Computed values

According to RPBE//rev-vdW-DF2, Mo((CH3)3CN)2(HN(CH3)2)(NH2) adsorbed on Mo/N-terminated β-Mo2N(001) (remark: the same calculation in rev-vdW-DF2 missed its lab check; the program warned about an electronic state) has an E_form using solid Mo and CH4, NH3 and H2 gases as references of 9.10 eV.
At the HSE level, O_i in a-InGaZnO4 (at a site where it rests at charge 0 as a peroxide ion, with O bonded to Zn at 2.05 Å, Ga at 2.07 Å, and O bonded to Ga at 1.95 Å, Zn at 2.10 Å, In at 2.28 Å, Fermi level at the conduction band minimum, against ½O2) (remark: a learned potential made the glass; not checked against measurements, and a related check on crystals missed; one site in one model) shows a charged-state formation energy (q = 0) of 1.12 eV and a charged-state formation energy (q = -2) of -1.16 eV.
According to r2SCAN+rVV10//rev-vdW-DF2, Si(CH3)2* on Ir(111) (remark: the same calculation in rev-vdW-DF2 missed its lab check) has a formation energy taking CH4(g), SiH4(g) and H2(g) as reference states of -1.67 eV.
According to HISS, interstitial H in amorphous In-Ga-Zn oxide (In:Ga:Zn = 5:1:6) (mean over sites, Fermi level at the conduction band minimum, against ½H2) (remark: a learned potential made the glass; not checked against measurements) has a charged-state formation energy (q = +1) of -0.62 eV and a formation energy E_f of the -1 charge state (-1 state restricted to the hydride) of 0.84 eV.
According to r²SCAN, a neutral C vacancy in ZrC [Fm-3m] (rich limits set by the pure elements or spontaneous vacancies, ignoring other compounds) (remark: not checked against measurements) has an energy of formation at Zr-rich chemical potentials of 0.00 eV and an energy of formation at C-rich chemical potentials of 1.14 eV.
At the optB88-vdW//rev-vdW-DF2 level, NH2NH adsorbed on Rh(111) precovered with 1.9 acac per nm² (1.57 nm² cell, acac: acetylacetonate) (remark: the same calculation in rev-vdW-DF2 missed its lab check on clean surfaces) shows an E_f (vs. NH3(g), H2(g)) of 0.38 eV.
At the HSE level, Cl interstitial in amorphous In-Zn-O (In:Zn = 2:1) (at a site where it rests at charge -1 as a chloride ion, with Cl bonded to Zn at 2.38 Å, Zn at 2.39 Å, In at 2.67 Å, Fermi level at the conduction band minimum, against ½Cl2) (remark: a learned potential made the glass; not checked against measurements; one site in one model; includes a lasting rearrangement of the glass) shows a charged-state formation energy (q = -1) of -0.01 eV.
According to HSE, F on O's site in amorphous In-Ga-Zn oxide (In:Ga:Zn = 10:1:1) (at an O site originally bonded to In at 2.09 Å, In at 2.15 Å, In at 2.26 Å, In at 2.42 Å, Fermi level at the conduction band minimum, against ½F2 and ½O2) (remark: a learned potential made the glass; not checked against measurements; one site in one model) has a charged-state formation energy (q = +1) of -1.41 eV.
According to HISS, O interstitial in amorphous In-Ga-O (In:Ga = 3:1) (at a site where it rests at charge 0 as a peroxide ion, with O bonded to In at 2.23 Å, In at 2.24 Å, and O bonded to In at 2.07 Å, In at 2.17 Å, Fermi level at the conduction band minimum, against ½O2) (remark: a learned potential made the glass; not checked against measurements, and a related check on crystals missed; a single hole may be bound too weakly; one site in one model) has a charged-state formation energy (q = -1) of 0.11 eV.
According to r2SCAN+rVV10//rev-vdW-DF2, CH2CHC adsorption on Ni-terminated δ-Ni2Si(100), axes ordered b < a < c (remark: the same calculation in rev-vdW-DF2 missed its lab check) has an E_f (vs. CH4(g), H2(g)) of 3.52 eV.
At the HISS level, interstitial H near the interface of pseudomorphic Si0.75Ge0.25 on Si(001) (4.1 Å into the Si0.75Ge0.25 from interface 1, bonded to 1 Ge + 1 Si at charge +1, bonded to 1 Si at charge -1, Fermi level at the VBM of Si0.75Ge0.25, against H2 molecules) (remark: one site in one model; not checked against measurements) shows a ΔHf (q = +1) of 0.96 eV, a ΔHf (q = 0) of 1.85 eV and a ΔHf (q = -1) of 2.37 eV.
At the RPBE//rev-vdW-DF2 level, atomic O adsorbed on Mo(321) precovered with 16.2 Si per nm² (1.11 nm² cell) (remark: the same calculation in rev-vdW-DF2 missed its lab check on clean surfaces) shows an E_f (vs. H2O(g), H2(g)) of -0.74 eV and an adsorption energy relative to that on the clean surface (positive = destabilized) of 0.69 eV.